Simulation summary

Compound	Theory	Remark	Result
trigonal Ca(OH)₂(0001)/single-layer WS₂ interface	r²SCAN+rVV10	an idealized interface; this method failed its lab check	inverse interfacial capacitance density at fixed ionic positions 8.8 m²/F; ΔEOT (frozen ions) 3.0 Å
orthorhombic SrRuO₃(100)/perovskite YCrO₃(001) interface	r²SCAN+rVV10	this method failed a lab check: work of separation	ideal work of separation 3.69 J/m^2